Within r2SCAN, Ho$_2$SbO$_2$(001) (No. 139) (terminated by Ho over 2 O) is found to have a work function of 3.98 eV.
Within r2SCAN, the (110) surface of Eu5Pb3 (I4/mcm) (ending in Eu2Pb2 over 2 Eu) is found to have a work function of 3.51 eV.
Within r2SCAN, Ca$_4$Ni$_3$C$_3$N$_2$(001) (No. 12) (terminated by Ca over N) is found to have a work function of 2.28 eV.
Within r2SCAN, PtNi$_3$Y$_4$(001) (No. 6) (terminated by Y over Ni and Pt) is found to have a work function of 2.55 eV.
Within r2SCAN, Ni$_4$Fe(101) (No. 87) (terminated by Fe over Ni) is found to have a work function of 3.99 eV. In experiments on Ni4Fe (Fm-3m), the work function is 5 eV.
Within r2SCAN, FeMn$_2$Ge(111) (No. 216) (terminated by half a layer of Mn over Mn and Fe) is found to have a work function of 4.07 eV.
Within r2SCAN, the (10-12) surface of CaCuAs (P63/mmc) (ending in CuAs over 2 Ca) is found to have a work function of 3.23 eV.
Al$_7$Au$_3$Nd(0001) (No. 167) (terminated by half a layer of Al over Nd) was studied in r2SCAN, where its work function equals 3.59 eV.
The (001) surface of Ge3Se4 (C2/m) (ending in Ge over Se) was studied in r2SCAN, where its work function equals 4.76 eV.
The (0001) surface of Ca3N2 (R-3c) (ending in N over 3 Ca) was studied in r2SCAN, where its work function equals 2.57 eV.
Within r2SCAN, niobium iron antimonide(111) (No. 216) (terminated by Sb over Fe) is found to have a work function of 4.75 eV.
Within r2SCAN, the (100) surface of Mn3AuN (Pm-3m) (ending in MnAu over Mn2N) is found to have a work function of 4.19 eV.
Ir$_2$Fe(001) (No. 63) (terminated by Ir2Fe over Ir2Fe) was studied in r2SCAN, where its work function equals 5.27 eV.
Within r2SCAN, ZrBi$_6$O$_{12}$(01-12) (No. 148) (terminated by Bi over 2 O) is found to have a work function of 5.34 eV.
Ba$_7$Ge$_6$(001) (No. 62) (terminated by 6 Ba over Ge, Ge and BaGe$_2$) was studied in r2SCAN, where its work function equals 1.78 eV.
Ir$_2$TaGe$_2$(010) (No. 58) (terminated by Ta over IrGe) was studied in r2SCAN, where its work function equals 3.88 eV.